With HISS, we obtain for a (001) slab of B1 Ca2 F1 N2 (Pnma) (14.9 Å thick film) an E_vac − E_CBM of 1.56 eV. With MACE-MPA-0 (machine-learned potential), we obtain for a neutral Co vacancy in HfCoNi4 (F-43m) (24-atom cell, from the pure elements) a defect formation energy of 1.20 eV. Calculations on Pt3Cu4 (I4/mmm) with GGA-PBEsol yield a formation energy from the elements of -0.09 eV atom⁻¹. Calculations on calcium zirconate (CaZrO3) (R3c) with GGA-PBEsol yield a formation energy from the elements of -3.41 eV atom⁻¹. In experiments on CaZrO3 (Pnma), the formation enthalpy is -1766.9 kJ/mol, or -3.6625 eV/atom (298 K). With WC, we obtain for Cd substituting for In in famatinite-type InGa3P4 (I-42m) (1 in 4) a calculated largest spacing between adjacent energy levels near the Fermi level of 1.158 eV and a calculated energy gap between occupied and unoccupied states of 0.000 eV. With PET-OMAD-S (machine-learned potential), we obtain for Ba6 S1 Se4 (C2/m) a bulk modulus of 34 GPa. With r2SCAN meta-GGA, we obtain for EuAu2Ge2 (I4/mmm) a calculated band-gap energy of 0.00 eV. With HISS, we obtain for a (010) slab of Mo3 Nb1 Ti2 (Amm2) (6.5 Å thick film) a D(E) averaged from about 0.2 eV below to about 0.2 eV above EF of 0.771 states/eV per atom. With GGA-PBEsol, we obtain for yttrium niobate (YNbO4) (I4_1/amd) a formation energy from the elements of -3.18 eV atom⁻¹. With PET-OMat-S (machine-learned potential), we obtain for neutral antisite chromium on the magnesium sublattice (Cr_Mg) (next to 1 Cr, 1 Ga and 10 Mg) in Cr1 Ga1 Mg14 (P-6m2) (relative to the pure elements, supercell of 32 atoms) a defect formation energy of 1.13 eV. With SevenNet-l3i5 (machine-learned potential), we obtain for a (10-11) slab of Fe2 Ir3 (R-3m) (9.2 Å thick film) a surface energy σ of 2.17 J/m^2. Calculations on an aluminum-for-boron substitution (Al_B) in ytterbium borate (YbBO3) (R-3c) (substituted fraction x = 1/8) with MACE-MPA-0 (machine-learned potential) yield an energy of substitution of -0.69 eV. With HSE12+SOC, we obtain for a (110) slab of Ge4 Ir1 Rh1 (I4_1/amd) (8.3 Å thick film) a calculated band-gap energy of 0.00 eV. With PET-OMat-S (machine-learned potential), we obtain for a (11-20) slab of N1 Ta1 V1 (P3m1) (4.5 Å thick film) a surface energy σ of 2.67 J/m^2. Calculations on a sodium-for-aluminum substitution (Na_Al) in Al1 Pt3 (Pm-3m) (substituted fraction x = 1/8) with r2SCAN-L (remark: doubtful: it includes the strain energy of another functional's geometry) yield an energy of substitution of 1.95 eV. Calculations on Mg3 N8 Ta3 Ti1 (R-3m) with rev-vdW-DF2 yield a D(E) averaged from about 0.4 eV below to about 0.4 eV above EF of 0.170 states/eV per atom. Calculations on a gallium-for-platinum substitution (Ga_Pt) in L12 Pt3In (substituted fraction x = 1/24) with GGA-PBEsol yield an energy of substitution of -0.91 eV. With DFT-LDA, we obtain for a silicon-for-indium substitution (Si_In) in C2 In1 S1 Sc4 (P-6m2) (substituted fraction x = 1/4) a D(E) averaged from about 0.4 eV below to about 0.4 eV above EF of 0.364 states/eV per atom. Calculations on a (010) slab of Ga6 P5 Sb1 (Cm) (11.7 Å thick film) with r2SCAN+rVV10 yield a VBM depth below vacuum of 5.01 eV. With HSE06 hybrid DFT, we obtain for a neutral yttrium vacancy (V_Y) (3-fold site) in Ga2 Sn1 Y5 (Fmmm) (32 atoms/cell) a D(E) averaged from about 0.4 eV below to about 0.4 eV above EF of 0.607 states/eV per atom. With r2SCAN+D3(BJ), we obtain for Cd1 Hg5 S6 (P1) a lattice parameter a of 4.216 angstrom, a length of lattice vector b of 6.985 angstrom and a c of 10.20 angstrom. With EAM (force field), we obtain for Fe1 Ni2 Pt1 (Pm) a bulk modulus of 193 GPa. With SOGGA, we obtain for iron monosilicide (FeSi) (Pm-3m) (remark: doubtful: the average over energy may be far from the value at the Fermi level itself, and can even change the other way) a D(E) averaged from about 0.4 eV below to about 0.4 eV above EF of 0.497 states/eV per atom. With r2SCAN meta-GGA, we obtain for a neutral calcium vacancy (V_Ca) in Ca1 Hg2 (P6/mmm) (36 atoms/cell) a D(E) averaged from about 0.4 eV below to about 0.4 eV above EF of 0.468 states/eV per atom. Calculations on a (0001) slab of Fe6 Ga1 (R-3m) (17.1 Å thick film) with GGA-PBEsol (remark: doubtful) yield a DOS spin polarization near EF of -9.46 %. With HSE06 hybrid DFT, we obtain for neutral hydrogen at an interstitial site (H_i) in vanadium pentoxide (V2O5) (Fdd2) (28-atom simulation cell, O-rich chemical potentials) (remark: doubtful: it relaxed to a cell whose proportions differ from the given one's by over 8%) a defect formation energy of -0.55 eV. With r2SCAN meta-GGA, we obtain for a germanium-for-gallium substitution (Ge_Ga) in C1 Ga1 Hf1 Ta1 (P-3m1) (substituted fraction x = 1/8) a D(E) averaged from about 0.4 eV below to about 0.4 eV above EF of 0.306 states/eV per atom. Calculations on the (10-10) surface of CoNiW2P4 (P-3m1) (8.6 Å film) with GGA-PBEsol yield a work function Φ of 5.05 eV. With r2SCAN meta-GGA, we obtain for a (110) slab of Sr3 Y1 Zn4 (P4/mmm) (13.2 Å thick film) a surface energy σ of 0.69 J/m^2. With SOGGA, we obtain for Cu1 Ge1 N1 O1 (Pmc2_1) a harmonic mean of the directional hole effective masses of 1.027 m_0. Calculations on RuNiSi (Pnma) with GGA-PBEsol yield a D(E) averaged from about 0.4 eV below to about 0.4 eV above EF of 0.788 states/eV per atom, a Hill shear modulus of 101.0 GPa, a polycrystalline Young's modulus (Hill) of 268.3 GPa, a νH of 0.328, a speed of sound (longitudinal, polycrystalline) of 6.686 km/s and a speed of sound (shear waves, polycrystal) of 3.379 km/s. With HSEsol, we obtain for a (010) slab of Ca2 In1 Zn3 (Cm) (4.5 Å thick film) a D(E) averaged from about 0.2 eV below to about 0.2 eV above EF of 0.534 states/eV per atom.